Computed values

- α-cristobalite SiO2(101) with 4.9 single silanols per nm², reaction O-Zr(MeCp)2(OMe)* + H2O → O-Zr(MeCp)2(OH)* + MeOH (co-reactant's ligand exchange; following O-H* + Zr(MeCp)2Me(OMe) → O-Zr(MeCp)2(OMe)* + CH4; the grafted Zr is bonded to one O of the surface), 1.63 nm² cell: transition-state theory on rev-vdW-DF2//r2SCAN+rVV10 (remark: r2SCAN+rVV10 missed its lab check on barriers; a higher saddle may lie on the way) log10 of the rate of crossing the barrier in s⁻¹ (from the gas at 1 Torr, per free site, 100 °C) -2.3, log10 of the rate of crossing the barrier in s⁻¹ (from the gas at 1 Torr, per free site, 200 °C) -1.5, log10 of the rate of crossing the barrier in s⁻¹ (from the gas at 1 Torr, per free site, 300 °C) -0.9, log10 of the rate of crossing the barrier in s⁻¹ (from the gas at 1 Torr, per free site, 400 °C) -0.5, log10 of the rate constant of crossing the barrier in s⁻¹ (from the adsorbed state, 100 °C) 2.4, log10 of the rate constant of crossing the barrier in s⁻¹ (from the adsorbed state, 200 °C) 4.4
- beta-silicon nitride in P6₃/m, boron-silicon pair (B_Si–Si_N), N site, CN = 3 (Si), d_avg = 1.73 Å, M = 0 μB (q = 0), 1 μB (q = -1): DD-r2SCAN (remark: the same atoms are lower as another defect; one charge is never the lowest (negative U); such values missed their lab check) relaxation energy (charge 0, from the geometry of charge -1) 1.12 eV, Huang Rhys factor (charge 0, from the geometry of charge -1) 21, effective phonon energy (charge 0, along the 0/-1 configuration coordinate) 48 meV, relaxation energy (charge -1, from the geometry of charge 0) 1.60 eV, Huang Rhys factor (charge -1, from the geometry of charge 0) 40, effective phonon energy (charge -1, along the 0/-1 configuration coordinate) 36 meV
- face-centered cubic gold, substitutional sulfur impurity: DFT (r2SCAN) (remark: the same calculation in PBEsol missed its lab check) isotropic principal value of the elastic dipole (positive if it expands the crystal) 2.9 eV
- gaseous RuCp(SiH3)(CO), name: carbonyl(cyclopentadienyl)(silyl)ruthenium: G0W0@ωB97X-D3(BJ)//ωB97X-D3(BJ) (remark: not checked against measurements) binding energy of occupied level 1 (counted from the highest, with levels of like energy grouped) 8.0 eV, binding energy of occupied level 2 (counted from the highest, with levels of like energy grouped) 8.2 eV, binding energy of occupied level 3 (counted from the highest, with levels of like energy grouped) 9.0 eV, binding energy of occupied level 4 (counted from the highest, with levels of like energy grouped) 9.3 eV, binding energy of occupied level 5 (counted from the highest, with levels of like energy grouped) 9.7 eV, binding energy of occupied level 6 (counted from the highest, with levels of like energy grouped) 10.7 eV
- an O vacancy with added S near the interface of amorphous Al2O3 on amorphous InGaZnO4, 0.4 Å into the amorphous Al2O3 from interface 2: HISS (remark: one site in one model; includes a wider rearrangement of the stack; a lower state of another sort isn't counted; an unsure charge correction; a lower structure may be missing; the defect moves or rebonds away from this site; its depth differs with its charge; not checked against measurements) passivation reaction energy (negative if exothermic) exchanging atoms with orthorhombic S8 (Fermi level at mid-gap of amorphous InGaZnO4) -1.25 eV, passivation reaction energy (negative if exothermic) from H2S, releasing H2 (Fermi level at mid-gap of amorphous InGaZnO4) -0.75 eV
- monoclinic hafnium oxide, aluminum-aluminum pair (Al_Hf–Al_Hf), energetically preferred configuration in each charge state: hybrid DFT (HSE06) (remark: its two charges lie on unlike sites or axes; not checked against measurements) transition level above valence band (0/-2) 1.78 eV, pressure coefficient of the transition level's height above the valence band (0/-2) 8 meV/GPa, pressure coefficient of the transition level's depth below the conduction band (0/-2) -7 meV/GPa
- 3R-MoS2 in R3m, Gd on Mo's site: r2SCAN+rVV10 with HSE06 band edges (remark: a charge may not be stable; this method missed its lab check) lowest stable charge -3 e
- reaction Ir(cod)(Cp)* → Ir(cyclo[CCHCHCHCH])(cod)* + H* on Ir(100), cod: 1,5-cyclooctadiene: r2SCAN+rVV10//rev-vdW-DF2 (remark: the same calculation in rev-vdW-DF2 missed its lab check) activation barrier from the adsorbed reactant 0.45 eV, energy of the transition state relative to the gas-phase reactant -1.76 eV
- amorphous silicon oxycarbide with 9% C and no H (modelled as Si42C10O64), reaction Si-C + CH3OH → Si-OCH3 + H-C of one molecule with one Si-C bond, at one 1.95 Å bond picked as typical, with the attacked Si bonded to 2 O and 2 C, and the leaving C to 4 Si at angles of 96°, 103° and 127° to the bond: r2SCAN+rVV10 (remark: this method missed its lab check on reaction energies; the glass is a bond-switching model) reaction energy (from the free gas and the empty glass, negative if favourable) 0.73 eV
- bare (0001)-oriented titanium surface, ordered monolayer of the thiol C10H5F17S (R-SH → RS* + ½ H2, R = 1H,1H,2H,2H-perfluorodecyl), coverage 2.25 molecules nm⁻², 1 per surface cell: optB88-vdW on rev-vdW-DF2 geometries (remark: not checked against measurements; r2SCAN+rVV10's magnetism here may be an artefact; without spin, though the layer may be magnetic) reaction energy per molecule (from the uncoated surface and the gas, negative if favourable) -4.05 eV
- diffusion of subsurface B toward the Co/Si-terminated CoSi(100) surface, 1.3 B atoms/nm², from the lowest-energy site at a depth of 2.15–4.3 Å to the lowest-energy site within 2.15 Å below the surface: BEEF-vdW on rescaled rev-vdW-DF2 geometries (remark: not checked against measurements; metastable, as a structure with a displaced host atom lies lower; the saddle leads to a state with a displaced host atom; not the effective barrier, as the route passes a lower minimum that would trap the atom) energy of the saddle point relative to the starting site (without zero-point energy) 0.15 eV
- reaction Ni(iPr-amd)2* → Ni(iPr-amd)* + iPr-amd* on Al/Ni-terminated NiAl(110) precovered with 1.8 CH3CH(CH2)CH3 per nm², 1.64 nm² cell, iPr-amd: N,N'-diisopropylacetamidinate: harmonic transition-state theory on rev-vdW-DF2 (remark: this method missed its lab check on clean surfaces' barriers; the barrier may be far too high, as the path may not begin at the reactant's lowest pose; the surface itself rearranges; the layer rearranges into a higher form than its reference, and a lower one may exist; any barrier to entering the layer is left out; may be too fast, as any rise to the separated fragments isn't counted) log10 of the reaction probability per collision from the gas (300 °C, if the layer doesn't block it) -9.7
- reaction Al(C2H5)3* → Al(C2H5)2* + C2H5* on Al-terminated θ-CuAl2(001) precovered with 3.3 (Cp) per nm², supercell area of 1.83 nm²: harmonic transition-state theory on RPBE//rev-vdW-DF2 (remark: the surface itself rearranges; the layer rearranges into a higher form than its reference, and a lower one may exist; the search may have missed a lower arrangement of the layer; the barrier may be far too high, as the top wasn't joined to the reactant; getting through the layer probably has a higher barrier; no saddle, as the path falls straight to the products; may be too fast, as any rise to the separated fragments isn't counted; the reactant is unbound in this method, so this means little) log10 of the forward rate constant in s⁻¹ (200 °C) -16.0, log10 of the forward rate constant in s⁻¹ (300 °C) -11.4, log10 of the forward rate constant in s⁻¹ (400 °C) -8.1
- NH₂/OH/NH-terminated a-Si₂N₂O (1.7, 3.4 and 3.4 groups/nm², respectively), etch step (*N)(*O)2SiF + HF(g) → (*N)(*O)SiF2 + *OH (HF breaking the Si-O back bond), at the Si initially bonded to F (1.59 Å), O (1.62 Å), O (1.62 Å) and N (1.70 Å), breaking its 1.62 Å bond, 1.18 nm² cell: r2SCAN+rVV10 (remark: its edge-sharing tetrahedra may be unusually reactive; one patch of a glass that a learned potential made; one site of one small amorphous model; the surface is metastable, as it has a lower form) length of the new Si-F bond in the product 1.59 Å, length of the new O-H bond in the product 0.97 Å
- SiBr₂Cl* dissociation into SiBrCl* + Br* on ScSi(010) (Sc/Si termination, c < a < b setting): harmonic transition-state theory on RPBE//rev-vdW-DF2 (remark: the saddle has no imaginary mode on a rigid slab; the barrier may be too low, as DFT didn't follow the whole path) log10 of the forward rate constant in s⁻¹ (200 °C) 12.1, log10 of the forward rate constant in s⁻¹ (300 °C) 12.2, log10 of the forward rate constant in s⁻¹ (400 °C) 12.2, log10 of the backward rate constant in s⁻¹ (300 °C, per site at unit coverages) 1.3
- amorphous In-Ga oxide (In:Ga = 1:2), O atom (neighbours Ga at 1.81 Å (which has 4 O), In at 2.10 Å (6 O), In at 2.11 Å (6 O); 3.83 Å from the defect) at an O vacancy (charge +2; the missing O was bonded to 1 In and 2 Ga; nearest metals Ga at 1.8 Å, Ga at 2.2 Å, In at 2.7 Å, Ga at 3.5 Å and Ga at 3.5 Å), 1 eV broadening, energy scale calibrated to ZnO's measured peak: r2SCAN with a full core hole (remark: such values missed their lab check; a learned potential made the glass; includes a lasting rearrangement of the glass) onset of the O K-edge absorption (where the cross-section reaches 0.25 Mb) 532.07 eV, centroid of the O K-edge absorption (over 528 to 548 eV) 538.47 eV, peak energy of the O K-edge absorption (1st of 2 peaks) 534.1 eV, peak energy of the O K-edge absorption (2nd of 2 peaks) 538.3 eV